First-principles data

| Crystal | Symmetry | Functional | CBM effective mass [m0] |
|---|---|---|---|
| RbAg(NO3)2 | P21/c | r²SCAN | 2.50 |